DFT results

zirconium disulfide (space group P-3m1), 1T, (0001)[-1100] shear, other stresses relaxed | optB88-vdW (remark: the indices depend on the axes' setting, which may be turned 180° about c from the usual one) | true shear stress at a shear strain of 1.4% 0.14 GPa | true shear stress at a shear strain of 3.5% 0.35 GPa | true shear stress at a shear strain of 7% 0.66 GPa | true shear stress at a shear strain of 10.5% 0.83 GPa | true shear stress at a shear strain of 12.2% 0.85 GPa | true shear stress at a shear strain of 14% 0.85 GPa